Calculations on TiSi2O5 (space group P-1) with r2SCAN yield a magnetic moment of 0.00 μ_B/atom.

Calculations on Hf4 Mn5 Ni1 Si2 (space group Amm2) with r2SCAN yield a magnetic moment of 0.44 μ_B/atom.

Calculations on CaFe2ScN3 (space group P2/m) with r2SCAN yield a magnetic moment of 0.00 μ_B/atom.

Calculations on InTaF8 (space group P321) with r2SCAN+rVV10 yield a magnetic moment of 0.00 μ_B/atom.

With HSE06, we obtain for O3 Tc1 (space group Pm-3m) a magnetic moment of 0.05 μ_B/atom.

Calculations on Zr2Fe3Os (space group P63/mmc) with r2SCAN+rVV10 (remark: the magnetic order is undecided) yield a magnetic moment of 1.01 μ_B/atom.

With r2SCAN, we obtain for Ca4 P2 Se1 (space group Cc) a magnetic moment of 0.00 μ_B/atom.

Calculations on Cu1 Ni1 W2 (space group P-3) with r2SCAN (remark: the magnetic order is undecided) yield a magnetic moment of 0.12 μ_B/atom.